Calculated properties

With r2SCAN+rVV10, we obtain for an O-for-As substitution (OAs) in NiAs-type aluminum arsenide [P63/mmc] (site fraction 1/18) a ΔE_sub of -2.99 eV.

With r2SCAN+SOC, we obtain for V substituting for Nb in Nb2MoNi [P4/mmm] (1 in 16) (remark: doubtful: it includes the strain energy of another functional's geometry) a ΔE_sub of -0.20 eV.

With GGA-PBEsol, we obtain for a Si-for-Ir substitution (SiIr) in A15 Nb3Ir (site fraction 1/8) a ΔE_sub of 0.01 eV.

Calculations on Pt substituting for Ru in Ru3Rh [P63/mmc] (1 in 18) with vdW-DF2 (remark: doubtful: it includes the strain energy of another functional's geometry) yield a ΔE_sub of 0.16 eV.

With HSE06 hybrid DFT, we obtain for a C-for-O substitution (CO) (site 3 of 4) in orthorhombic lanthanum tantalate (site fraction 1/16) (remark: doubtful: it includes the strain energy of another functional's geometry) a ΔE_sub of 8.89 eV.

With HSE06 hybrid DFT, we obtain for Br substituting for F (site 1 of 2) in AgTaF6 [P42/mcm] (1 in 24) (remark: doubtful: it includes the strain energy of another functional's geometry) a ΔE_sub of 2.85 eV.

Calculations on a Sb-for-Se substitution (SbSe) (next to 1 Cd and 3 Hg) in trigonal ordered Cd0.5Hg0.5Se0.75Te0.25 [P3m1] (site fraction 1/12) with r2SCAN+SOC (remark: doubtful: it includes the strain energy of another functional's geometry) yield a ΔE_sub of 1.43 eV.

With SG4, we obtain for a Ca-for-Y substitution (CaY) in tetragonal yttrium tetraboride [P4/mbm] (site fraction 1/8) a ΔE_sub of 1.23 eV.

With GGA-PBEsol, we obtain for Mo substituting for Sc in rock-salt ScN [Fm-3m] (1 in 16) a ΔE_sub of 2.72 eV.

With r2SCAN+D4, we obtain for an As-for-S substitution (AsS) (next to 3 Cd and 1 Mg) in monoclinic ordered Mg0.5Cd0.5S0.5Se0.5 [Pm] (site fraction 1/8) a ΔE_sub of 3.03 eV.

Calculations on a Sc-for-Sr substitution (ScSr) in cubic Sr2TiTaO6 [Fm-3m] (site fraction 1/8) with r2SCAN+SOC (remark: doubtful: the cell's symmetry or starting geometry may have kept it from a lower structure) yield a ΔE_sub of 3.24 eV.

With r2SCAN+rVV10, we obtain for an Ag-for-Au substitution (AgAu) (site 1 of 2) in tetragonal Sr4Au3Bi [I4/mmm] (site fraction 1/15) a ΔE_sub of 0.92 eV.

With SevenNet-l3i5 (machine-learned potential), we obtain for Ga substituting for V in VSnS2Se2 [P-3m1] (1 in 4) (remark: doubtful: it includes the strain energy of another functional's geometry) a ΔE_sub of 0.75 eV.

With r2SCAN+D3(BJ), we obtain for a Ge-for-N substitution (GeN) (4-fold site) in monoclinic N2H3I3 [P21/m] (site fraction 1/8) (remark: doubtful) a ΔE_sub of -2.52 eV.

Calculations on a Sb-for-Hg substitution (SbHg) in monoclinic In4HgSeTe2 [P2/m] (site fraction 1/4) with N12 yield a ΔE_sub of -0.12 eV.

With MS-B86bl, we obtain for Br substituting for S (next to 1 Ag, 2 Y and 1 Zr) in YAgZrS4 [Imma] (1 in 16) (remark: doubtful: it includes the strain energy of another functional's geometry) a ΔE_sub of 0.30 eV.

Calculations on a Sb-for-Sn substitution (SbSn) (site 1 of 3) in monoclinic ordered Sn0.3Ge0.6Si0.1 [Cm] (site fraction 1/9) with HSE06 hybrid DFT yield a ΔE_sub of 0.80 eV.

With r2SCAN+rVV10, we obtain for a Ni-for-Fe substitution (NiFe) in tetragonal iron digermanide [I4/mcm] (site fraction 1/8) (remark: doubtful: it includes the strain energy of another functional's geometry) a ΔE_sub of -0.10 eV.

With GGA-PBEsol, we obtain for Sc substituting for Hf in HfNbWC3 [P3m1] (1 in 4) (remark: doubtful: the cells may differ in a second way, such as a distortion that only some of them made, so their differences needn't come from the stated change) a ΔE_sub of 0.05 eV.

Calculations on a Sb-for-Ge substitution (SbGe) (next to 2 Ge and 2 Si) in rhombohedral ordered Si0.5Ge0.5 [R3] (site fraction 1/16) with MACE-MPA-0 (machine-learned potential) yield a ΔE_sub of 0.09 eV.

Calculations on Hg substituting for Al in Mn2CoAl [F-43m] (1 in 8) with MACE-MPA-0+D3(BJ) (machine-learned potential) yield a ΔE_sub of 3.02 eV.

With r2SCAN meta-GGA, we obtain for a Zn-for-Pt substitution (ZnPt) (site 3 of 4) in tetragonal Pt9Pd2Au [P4/mmm] (site fraction 1/36) a ΔE_sub of -1.35 eV.

With r2SCAN meta-GGA, we obtain for a Ga-for-Zn substitution (GaZn) (site 4 of 4) in trigonal ordered Hg0.5Zn0.5Se [P3m1] (site fraction 1/12) a ΔE_sub of 1.16 eV.

With HSE06 hybrid DFT, we obtain for Pt substituting for Cu (site 3 of 3) in PdCu6 [R-3m] (1 in 24) a ΔE_sub of -0.67 eV.